Ni3RhAl4 [P4/mmm]; G₀W₀@r²SCAN; hot-electron lifetime at 2 eV (G0W0): 8.0 fs; electron inelastic mean free path λ at 2 eV in the G0W0 approximation: 6.5 nm; electron inelastic mean free path λ at 5 eV in the G0W0 approximation: 2.8 nm; τh at 2 eV (G₀W₀): 6.0 fs; hole IMFP at 2 eV (G0W0): 1.1 nm
Mg2PdAg [P4/mmm]; G₀W₀@r²SCAN; hot-electron lifetime at 2 eV (G0W0): 8.8 fs; electron inelastic mean free path λ at 2 eV in the G0W0 approximation: 10.6 nm; electron inelastic mean free path λ at 5 eV in the G0W0 approximation: 3.2 nm; τh at 2 eV (G₀W₀): 10.9 fs; hole IMFP at 2 eV (G0W0): 5.6 nm
YHfN2 [R-3m]; G₀W₀@r²SCAN; hot-electron lifetime at 2 eV (G0W0): 7.2 fs; electron inelastic mean free path λ at 2 eV in the G0W0 approximation: 6.2 nm; electron inelastic mean free path λ at 5 eV in the G0W0 approximation: 1.4 nm; τh at 2 eV (G₀W₀): 5.5 fs; hole IMFP at 2 eV (G0W0): 4.1 nm
Mo3Al2Si4 [C2]; G₀W₀@r²SCAN; hot-electron lifetime at 2 eV (G0W0): 9.6 fs; electron inelastic mean free path λ at 2 eV in the G0W0 approximation: 2.4 nm; electron inelastic mean free path λ at 5 eV in the G0W0 approximation: 1.2 nm; τh at 2 eV (G₀W₀): 6.3 fs; hole IMFP at 2 eV (G0W0): 1.2 nm
Zr2RhCu [P21/m]; G₀W₀@r²SCAN; hot-electron lifetime at 2 eV (G0W0): 4.96 fs; electron inelastic mean free path λ at 2 eV in the G0W0 approximation: 1.4 nm; electron inelastic mean free path λ at 5 eV in the G0W0 approximation: 0.5 nm; τh at 2 eV (G₀W₀): 7.0 fs; hole IMFP at 2 eV (G0W0): 1.4 nm
Ni6GeSb [P-6m2]; G₀W₀@r²SCAN; hot-electron lifetime at 2 eV (G0W0): 5.8 fs; electron inelastic mean free path λ at 2 eV in the G0W0 approximation: 4.4 nm; electron inelastic mean free path λ at 5 eV in the G0W0 approximation: 1.7 nm; τh at 2 eV (G₀W₀): 1.9 fs; hole IMFP at 2 eV (G0W0): 0.2 nm
Mg2ZrSn [P4/mmm]; G₀W₀@r²SCAN; hot-electron lifetime at 2 eV (G0W0): 5.04 fs; electron inelastic mean free path λ at 2 eV in the G0W0 approximation: 2.0 nm; electron inelastic mean free path λ at 5 eV in the G0W0 approximation: 0.9 nm; τh at 2 eV (G₀W₀): 6.5 fs; hole IMFP at 2 eV (G0W0): 3.1 nm
HfTaC2 [R-3m]; G₀W₀@r²SCAN; hot-electron lifetime at 2 eV (G0W0): 11.1 fs; electron inelastic mean free path λ at 2 eV in the G0W0 approximation: 9.5 nm; electron inelastic mean free path λ at 5 eV in the G0W0 approximation: 1.9 nm; τh at 2 eV (G₀W₀): 15.7 fs; hole IMFP at 2 eV (G0W0): 11.8 nm
Sr3Pd2 [R-3]; G₀W₀@r²SCAN; hot-electron lifetime at 2 eV (G0W0): 4.4 fs; electron inelastic mean free path λ at 2 eV in the G0W0 approximation: 0.7 nm; electron inelastic mean free path λ at 5 eV in the G0W0 approximation: 0.3 nm; τh at 2 eV (G₀W₀): 11.2 fs; hole IMFP at 2 eV (G0W0): 0.7 nm
AgIn3 [R-3m]; G₀W₀@r²SCAN; hot-electron lifetime at 2 eV (G0W0): 13.3 fs; electron inelastic mean free path λ at 2 eV in the G0W0 approximation: 17.6 nm; electron inelastic mean free path λ at 5 eV in the G0W0 approximation: 3.8 nm; τh at 2 eV (G₀W₀): 9.8 fs; hole IMFP at 2 eV (G0W0): 10.1 nm
BaPd2Cd [Pmmn], start: r²SCAN; G₀W₀@r²SCAN; hot-electron lifetime at 2 eV (G0W0): 5.6 fs; electron inelastic mean free path λ at 2 eV in the G0W0 approximation: 2.6 nm; τh at 2 eV (G₀W₀): 7.8 fs; hole IMFP at 2 eV (G0W0): 1.0 nm; electron inelastic mean free path λ at 5 eV in the G0W0 approximation: 0.7 nm
CaLaHg6 [P-6m2]; G₀W₀@r²SCAN; hot-electron lifetime at 2 eV (G0W0): 6.3 fs; electron inelastic mean free path λ at 2 eV in the G0W0 approximation: 0.5 nm; electron inelastic mean free path λ at 5 eV in the G0W0 approximation: 0.5 nm; τh at 2 eV (G₀W₀): 5.9 fs; hole IMFP at 2 eV (G0W0): 3.8 nm